DFT results

* gaseous La(SMe)3, name: tris(methanethiolato)lanthanum: ωB97X-D3(BJ) La-S distance (center to ligand) 2.666 Å, S-La-S angle 120 degrees